At the GGA-PBE level, Fe2CoNi (P4/mmm) shows a volume of 12 Å³ per atom.
At the GGA-PBEsol level, Nb4WCN4 (P3m1) shows a volume of 11 Å³ per atom.